Task: estimate the DFT-PBEsol result for a neutral Ga vacancy (site 3 of 3) in InGa3Al2N6 [P3m1] (36-atom cell).
Answer: mean outward displacement of first-shell atoms from the defect site 0.229 Å and largest displacement of a host atom 0.233 Å

Task: estimate the DFT-PBE result for neutral Vac_O (site 3 of 4) in Re2MoO9 [Cmmm] (24-atom host supercell).
Answer: mean outward displacement of first-shell atoms from the defect site 0.101 Å and largest displacement of a host atom 0.101 Å

Task: estimate the DFT-PBEsol result for neutral Vac_Mg in MgGa2GeN4 [I-4] (32-atom host supercell).
Answer: mean outward displacement of first-shell atoms from the defect site 0.154 Å and largest displacement of a host atom 0.159 Å

Task: estimate the DFT-r2SCAN result for neutral Vac_C (site 1 of 6) in SnSi5C6 [Cm] (36-atom host supercell).
Answer: mean outward displacement of first-shell atoms from the defect site -0.094 Å and largest displacement of a host atom 0.274 Å